Calculated properties

PBEsol gives tetragonal Ho₄Sb₃ (space group I4/mmm) an E_form of -1.01 eV per atom.

r²SCAN predicts that cubic C₃Si (space group F-43m) has a calculated density of 1.86 g/cm3, an energy relative to competing phases of 1086 meV per atom and a cohesive energy per atom of 5.94 eV per atom.